Computed values

| Crystal | Space group | System | Theory | Remark | Result |
|---|---|---|---|---|---|
| L21 Ru₂FeSn | - | - | SevenNet-l3i5 (machine-learned potential) | - | formation energy from the elements 0.03 eV per atom |
| ordered CdS₀.₅Se₀.₅ | P3m1 | - | PBEsol+SOC | doubtful: it includes the strain energy of another functional's geometry | formation energy from the elements -0.57 eV per atom |
| GaAl₂Sb₃ | I4̄m2 | - | DFT-PBEsol | - | a-axis length 4.355 Å; lattice constant c 18.40 Å; D_calc 4.652 g/cm^3; mean nearest-neighbour distance 2.661 Å; minimum distance from Al to its nearest neighbors 2.667 Å; longest Al–X distance (X = first-shell neighbor) 2.669 Å |
| ω-Nb | P6/mmm | - | RPBE | - | mean carrier speed at the Fermi energy 4.433 10⁵ m/s |
| Fe₂Co₃Ag₃ | P4mm | - | SevenNet-0 (machine-learned potential) | - | V/N 13.6 Å³ per atom |
| CoCu | Fd3̄m | - | DFT-PBE | doubtful: it includes the strain energy of another functional's geometry | formation energy from the elements 0.14 eV per atom |
| orthorhombic potassium metaniobate | - | - | HSE06@PBE | - | calculated minimum direct band gap 4.633 eV |
| PbSiGe2 | P3m1 | -1.5% biaxial strain in the (0001) plane | DFT-PBE | - | density of states at the Fermi energy 0.241 states/eV per atom; strain energy 4.347 meV atom⁻¹; average in-plane stress (tensile positive) -1.562 GPa |
| YInGa₂O₆ | P3̄m1 | under biaxial strain of +3% in the (0001) plane, other dimensions fixed | DFT (LDA) | - | hole effective mass (harmonic mean over directions) 1.885 m_0 |
| NaPbI₃ | Pm3̄m | - | MS2 | - | hole effective mass (harmonic mean over directions) 0.114 m_0 |
| ordered Mg₀.₅Zn₀.₅O | R3m | (0001) plane strained biaxially by +2.4% | PBEsol+D3(BJ) | - | V/N 12.0 Å³ per atom |
| SnGe₄STe₄ | R3m | - | rev-vdW-DF2 | - | V/N 27.1 Å³ per atom |